K3TaSeS3 [R3c]
functional: r2SCAN+rVV10
frequency of the softest optical mode at the Brillouin-zone center: 44 cm-1
highest zone-centre vibrational frequency including the LO shift: 440 cm-1
average polar-mode frequency ⟨ω⟩: 99 cm-1

As8 O12 S10 [Cm]
functional: the Bethe-Salpeter equation (on r2SCAN's bands)
BSE binding energy of the lowest singlet exciton: 1.298 eV
energy separation from S1 to the first bright excitonic state: 386 meV
energy difference ΔE between the first non-dark singlet state and the lowest singlet state: 386 meV
total oscillator strength per unit volume of the lowest-energy bright exciton: 0.31 per nm³
lowest bright exciton oscillator strength for optimally polarised light: 0.9 per nm³
singlet–triplet energy gap ΔEST: 1067.9 meV

titanium tin oxide Ti6Sn7O26 [P21], (001)-oriented surface
functional: r²SCAN
E_vac − E_VBM: 6.05 eV

NdCrOSeS [C2/m], (001) surface
functional: r²SCAN
remark: 4f levels left out
E_vac − E_VBM: 5.76 eV

copper nickel oxide CuNi3O4 [Cmmm], (100)-oriented surface
functional: r2SCAN+U
surface energy γ: 0.90 J/m^2

3R-molybdenum diselenide
functional: r2SCAN+rVV10
theoretical density: 6.81 g/cm3
E_hull (compound itself excluded from the hull): -235 meV atom⁻¹
cohesive energy Ec: 4.56 eV/atom
experiment: MoSe2 (2H, P63/mmc): density = 6.98 g/cm³; MoSe2 (P63/mmc): cohesive energy = 4.55 eV per atom (heats of formation)

niobium tungsten oxide Nb8W6O7 [P4/mmm]
functional: r2SCAN, with independent particles
k_film(193 nm): 2.44
Re(ñ) of the film at 193 nm: 1.70
thickness giving an optical density (OD) of 3 at a wavelength of 193 nm: 44 nm

Br2 Cl5 Cs1 [P-1], (111)-oriented surface
functional: r2SCAN+rVV10
surface energy γ: 0.15 J/m^2

VCrGa2 intermetallic [Fm-3m]
functional: r²SCAN
cell volume per atom: 14.6 Å3/atom

cobalt rhodite [Imma]
functional: r2SCAN, with a whole hole
σ_abs at the first O K-edge XAS peak (FCH): 1.407 Mb
position of the lowest-energy peak in the oxygen K-edge X-ray absorption spectrum calculated with a full 1s core hole: 531.5 eV
position of the first maximum in the first derivative of the full-core-hole O K-edge XAS spectrum: 530.2 eV
O K-edge XANES main peak position with a full core hole: 531.5 eV

lithium disilicate [Ccc2]
functional: r²SCAN
magnetic moment: 0.00 μB per atom

In3Ga4 [Pbcm]
functional: r²SCAN
hyperbolic window width ΔE: 0.00 eV
CIELAB chroma: 0.0
CIE 1976 lightness (L*): 95
red–green coordinate a*: 0.00
b* value: 0.0
minimum plasma frequency over polarization directions: 5.75 eV